Calculated properties

compound, space group, case, functional, remark, result
InP(110) (clean surface), -, "Mo atom (bonded to 2 O and 2 Cl, and to P of the surface) of intact adsorbed MoO2Cl2, θ = 0.68 nm⁻²", HSE06 ΔSCF on r2SCAN+rVV10 geometries, "its lab check passed, but had no case like this; its calibration, in a metal, may not carry over; less sure, as electrons probably drifted into a level that the hole pulls down; functionals disagree widely; less sure for a transition metal in a compound", "Mo 3d5/2 binding energy (referenced to the vacuum level of the adsorbate-free surface, calibrated to one measured line) 237.03 eV"
"diamond(100)-(2×1), with one H on each dimer atom, after replacing 1.0 H per nm² by Br", -, "removal of one surface atom as CBr(g), 1.01 nm² cell", rev-vdW-DF2//r2SCAN+rVV10, not checked against measurements; an upper bound, "lowest removal energy found among the sites, with any ligands supplied by the surface 9.31 eV"
NbP (niobium phosphide), I41md, "freestanding (112) thin film (t = 1.09 nm), 10 atomic layers thick, different top and bottom surfaces, ordered adsorption of N (3.4 atoms/nm²) on the Nb-terminated top only, conduction along [1-10] at 300 K", DFT-r2SCAN, "not checked against measurements; magnetic here, unlike the bulk, perhaps spuriously; functionals differ widely on its moments", "G_ball/W 2.07 G₀/nm; ballistic conductance per unit area 0.146 ×10¹⁵ S/m²; (G_bal/A)/(G_bal/A)_bulk 2.21; conductivity relative to bulk at the same constant relaxation time 0.687; ratio of majority-spin to total ballistic conductance 54 %; G_bal/G_bal,clean along the same crystal direction 0.847"
amorphous In-Ga-Zn-O (In:Ga:Zn = 1:1:2), -, "Ga atom (bonded to 4 O; 3.81 Å from the defect) at interstitial H (charge +1; as a hydroxyl; nearest metals In at 2.7 Å, In at 2.8 Å, Zn at 2.9 Å, Zn at 2.9 Å and Ga at 3.1 Å)", DFT-r2SCAN, such values missed their lab check; a learned potential made the glass, ⁷¹Ga quadrupole coupling constant (C_Q) 8.8 MHz; η_Q 0.27
Al-substituted polar orthorhombic Hf0.75Zr0.25O2 with Al on 6.25% of cation sites and 1.56% of the O sites vacant to compensate it, -, "σ = 0, one Hf23Zr7Al2O63 SQS supercell, coherent polarization reversal with polar/spacer layer exchange", r2SCAN+rVV10, -, volume per cation site (TS) 33.06 Å³; computed energy band gap (at the transition state) 4.3 eV
cubic Y2O3, -, "Sn substituting for Y, Y site type: 6 × O at mean 2.28 Å, spin polarization 0 μB at q = +1 and 1 μB at q = 0", DFT-r2SCAN, one charge is never the lowest (negative U); the host also self-traps holes; such energies were too low in their lab check, vertical emission energy for radiative capture of a hole by the defect in charge state 0 2.30 eV
Ga2O3 in the amorphous phase, -, "Ga atom (neighbours O at 1.85, 1.88, 1.96, 2.01 and 2.17 Å; nearest metal Ga at 3.03 Å; 1.77 Å from the defect) at an O vacancy (charge +2; the missing O was bonded to 3 Ga; nearest metals Ga at 1.8 Å, Ga at 2.5 Å, Ga at 2.5 Å, Ga at 2.5 Å and Ga at 3.1 Å)", HSE06 on r2SCAN geometries, such values missed their lab check; a learned potential made the glass; includes a lasting rearrangement of the glass, ⁷¹Ga quadrupole coupling constant (C_Q) -18.0 MHz; η_Q 0.74
Mg segregated to the Ir(111)/Ru(0001) coherent interface, -, "Ir-site substitution 1.1 Å from the interfacial plane, one impurity atom per 0.77 nm², supercell of 1:1 surface unit cells, 0° in-plane rotation, 0.5% and 0.5% strain applied to Ru", DFT-r2SCAN, "not checked against measurements; an idealized interface, with no sites tried inside the Ru", energy of the segregated solute minus that of the solute on a substitutional site in bulk Ir 0.61 eV
gas-phase reaction Ge(OAc)2 → Ge(OAc) + OAc, -, -, a collision-limit estimate on ωB97M(2)//PBE0-D3(BJ), not checked against measurements, upper bound on log10(k∞/s⁻¹) at 200 °C -26.3; upper bound on log10(k∞/s⁻¹) at 300 °C -18.4; upper bound on log10(k∞/s⁻¹) at 400 °C -12.9
α-Al2O3, -, "Mo substituting for Al, charge -1, spin 1, about C3 symmetry, nucleus: O with 3 Al at 1.80 to 1.93 Å and 1 Mo at 2.10 Å, 2.1 Å from the atom with the most spin, mean of 3 alike", DD-PBE0 on HSE06 geometries, -, isotropic hyperfine interaction with the oxygen-17 nucleus 0.01 MHz; anisotropic ¹⁷O hyperfine coupling constant b (A∥ = a + 2b) 1.64 MHz; ¹⁷O quadrupolar coupling constant C_Q 2.46 MHz; net spin within the atom's Voronoi cell 0.064 electrons
reaction SiH2I2* → SiH2I* + I* on Ni-terminated δ-Ni2Si(100) (axes b < a < c) precovered with 5.7 I per nm², -, periodic surface cell of 1.05 square nanometres, r2SCAN+rVV10//rev-vdW-DF2, "the same calculation in rev-vdW-DF2 missed its lab check on clean surfaces' barriers; a lower path, on which other bonds change too, may exist", "TS energy vs. gas-phase reactant -0.48 eV; coverage-induced shift of the transition-state energy from its clean-surface value, both relative to the gas phase 2.03 eV"
amorphous SiO2 with 1.4 free OH per nm², -, "etch step (*O)3Si(OH) + HF(g) + H2O(g) → (*O)3SiF + H2O(g) + H2O(g) (HF replacing OH, with H2O as the proton's relay), at the Si that starts bonded to O at 1.62, O at 1.63, O at 1.65 and O at 1.66 Å, whose 1.62 Å bond breaks, 1.45 nm² cell", transition-state theory on rev-vdW-DF2//r2SCAN+rVV10, "r2SCAN+rVV10 missed its lab check on barriers; one patch of a glass that a learned potential made; one site of one small amorphous model; the products lie above the transition state; the surface is metastable, as it has a lower form", log base 10 of the per-second reaction rate constant of the adsorbed species at 25 °C 0.6; log base 10 of the per-second reaction rate constant of the adsorbed species at 250 °C 5.1; log base 10 of the per-second reaction rate constant of the adsorbed species at 600 °C 7.5
clean (001) face of HfO2 in the monoclinic phase, -, "surface Hf atom (bonded to 6 O, and to F of the adsorbate; 1.1 Å below the adsorbate-free surface's top heavy atom) beside reacted BF3 (split into BF2 (on Hf and O) and F (on Hf)), θ = 0.95 nm⁻²", PBEsol ΔSCF on r2SCAN+rVV10 geometries, "its lab check passed, but had no case like this; the surface is metastable, as it has a lower form; its calibration, in a metal, may not carry over; other products may be lower; less sure for a transition metal in a compound", "Hf 4f7/2 binding energy (referenced to the vacuum level of the adsorbate-free surface, calibrated to one measured line) 21.80 eV"
bare Ti(0001), -, "ordered monolayer of the carboxylic acid C11H5F17O2 (R-COOH → RCOO* + ½ H2, R = 1H,1H,2H,2H-perfluorodecyl), 2.69 molecules per nm², 1 per cell", BEEF-vdW on rev-vdW-DF2 geometries, not checked against measurements; r2SCAN+rVV10's magnetism here may be an artefact, work function Φ of the uncoated substrate 4.53 eV
"V_O defect in amorphous Ga-Zn oxide, Ga/Zn = 1/5", -, "150-atom model no. 1, E_F = E_CBM, chemical potential from ½O2", HISS, a learned potential made the glass; not checked against measurements, "formation energy of the energetically most favourable site, charge 0 3.34 eV"
"Sc:Hf0.5Zr0.5O2 in the antipolar Pbca phase, 12.5 cation% Sc, with compensating V_O on 3.12% of O sites", -, "Hf14Zr14Sc4O62 SQS supercell, one configuration, matched to the polar phase's (111) plane at 0% biaxial strain, own lowest-energy orientation", DFT-r2SCAN, not checked against measurements, shortest axis of the pseudocubic unit cell 5.033 Å; intermediate pseudocubic lattice parameter 5.103 Å; long-axis lattice parameter of the pseudocubic cell 5.226 Å
Ni_2 cluster on H-terminated 4H-SiC(0001) (one H per top-layer Si atom), -, "most stable structure found, including reactions with the surface", r2SCAN+rVV10, "this method missed its lab check; it reacts with the surface, and a lower structure may well be missing", energy released per atom when isolated adatoms aggregate into the cluster (positive if exothermic) 0.31 eV; formation energy per atom with respect to bulk metal 1.67 eV; binding energy per atom relative to free atoms (positive = bound) 3.18 eV
elementary step Ru(CH3C(O)CHC(CH2)O)(acac)2* -> Ru(acac)2* + CH3C(O)CHC(CH2)O* over Ru(10-11), -, acac: acetylacetonate, r2SCAN+rVV10//rev-vdW-DF2, "this method puts whole depositions too far uphill; close to its periodic image, so may depend on the cell's size", "surface reaction energy ΔE, each adsorbate in its own cell -0.70 eV"
gas-phase dissociative ionization e⁻ + Hf(NMe2)3(NEtMe) → Hf(NMe2)2(NEtMe) + NMe2⁺ (rearranged) + 2 e⁻, -, -, r2SCAN-D4//ωB97X-D3(BJ), not checked against measurements, thermochemical threshold E_th(0 K) 9.86 eV
gaseous PtMe2(cod), -, "name: (1,5-cyclooctadiene)dimethylplatinum", binary-encounter-Bethe (BEB) theory on G0W0 levels//ωB97X-D3(BJ), not checked against measurements, total ionization cross section at an incident electron energy of 8 eV 0.0163 Å²; total ionization cross section at an incident electron energy of 10 eV 1.05 Å²; total ionization cross section at an incident electron energy of 12 eV 2.87 Å²; total ionization cross section at an incident electron energy of 15 eV 7.30 Å²; total ionization cross section at an incident electron energy of 20 eV 15.4 Å²; total ionization cross section at an incident electron energy of 30 eV 26.7 Å²
Rh, Fm-3m, "randomly placed Mg atoms on Rh sites, 5.8 per 100 lattice sites", LDA on PBEsol geometries, -, DOS at E_F 1.2 states/(eV atom)
a free-standing (111) film of 6 cation layers cut from monoclinic (P21/c) HfO2, -, "bare, doped with 1 Al for Hf and 1 interstitial H per 49 Å² cell, dopants in the middle layers", r2SCAN on r2SCAN+rVV10 geometries, not checked against measurements, "dopant solution energy (sources: corundum and H2O, sink: monoclinic HfO2) 1.038 eV per Al; size of the change in the vacuum-level discontinuity caused by doping 0.20 eV"
"initially bare tetragonal SrTiO3(001), SrO-ended, after replacing 2.5 O per nm² by S", -, "reaction O(surface) + H2S(g) → S(surface) + H2O(g), in-plane supercell area: 1.21 nm2", rev-vdW-DF2//r2SCAN+rVV10, not checked against measurements, mean energy of reaction for building up this coverage from zero -1.00 eV; average reaction energy from 0.8 per nm² to this coverage -0.89 eV
one Y atom on free-standing monolayer 1H-MoTe2 with one Mo vacancy, -, -, r2SCAN+rVV10, not checked against measurements; leaving the opening costs more, penetration barrier through the sheet from the most stable site 4.64 eV